DFT results

Y2Ni2Sn, (010) film, about 11 Å thick | rMS-RPBEl | density of states within about 0.2 eV of the Fermi level 0.703 states/eV per atom